Computed values

crystal  space group  case  lab value  theory  remark  result
WAl$_2$(1 0 0) surface  Cmmm  3.7 Å thick film  -  optB88-vdW  doubtful: it includes the strain energy of another functional's geometry  surface energy per unit area 1.81 J/m^2
Ta2O5  Pbam  neutral Ta interstitial, 28-atom cell  -  DFT-PBE  -  total spin moment per cell 0.984 μB; largest atomic spin magnetic moment 0.271 μB
AuCuSnBi  P3m1  -  -  DFT (r2SCAN)  -  N(E) within ~0.2 eV of E$_F$ 0.435 states/eV per atom
PtSeTe  P3m1  -  -  DFT-PBEsol  -  formation energy from the elements -0.41 eV per atom
Ga$_3$Al$_3$As$_5$Sb  P1  neutral H interstitial defect, 24-atom cell, chemical potentials of the pure elements  -  DFT (r2SCAN)  doubtful  defect formation enthalpy ΔH$_f$ 1.83 eV
BiScSe$_2$Te  R3m  -  -  optB88-vdW  -  cell volume per atom 29.2 Å³ per atom
tetragonal zirconium dioxide(1 0 0) surface  -  3.6 Å thick film  ZrO2 (tetragonal, P42/nmc): mean surface energy = 0.9 J/m² (powder, nanostructure, surface enthalpy, nanocrystalline, area from XRD crystallite size, oxide melt solution calorimetry)  DFT (LDA)  -  surface energy per unit area 1.16 J/m^2
ordered CsHf$_{0.5}$Ti$_{0.5}$Br$_3$  P$\bar{3}$m1  -  -  PET-OMat-S (machine-learned potential)  -  compression modulus 13 GPa
ordered Sn$_{0.5}$Si$_{1.5}$Ge$_3$Pb  P31m  neutral Pb-on-Si antisite defect (next to 3 Ge and 1 Pb), 36-atom cell, chemical potentials of the pure elements  -  DFT (LDA)  doubtful: it includes the strain energy of another functional's geometry  defect formation enthalpy ΔH$_f$ 0.03 eV
Mg$_2$SnO$_4$ (magnesium orthostannate)  Pbam  (0 1 0) facet, 14.7 Å thick film  -  DFT-PBEsol  -  valence band maximum below the vacuum level 6.73 eV
MgCd$_2$S$_3$  P6$_3$mc  Cd-site Hg (site 2 of 2), 1 out of 12  -  PET-OMat-S+D3(BJ) (machine-learned potential)  -  ΔE$_{sub}$ 1.00 eV
ordered Na$_{0.5}$Li$_{3.5}$B$_2$O$_5$  P1  -  -  DFT-PBE  doubtful: the cell and its end members may not have kept one structure  formation energy referenced to the C2/c phases of Na$_4$B$_2$O$_5$ and Li$_4$B$_2$O$_5$ 7.417 meV/atom